Simulation summary

Crystal	Space group	Theory	Cell volume per atom [A^3/atom]
Sc<sub>2</sub>S<sub>2</sub>Se	R-3m, no. 166	PET-OMAD-S+D3(BJ) (machine-learned potential)	20.5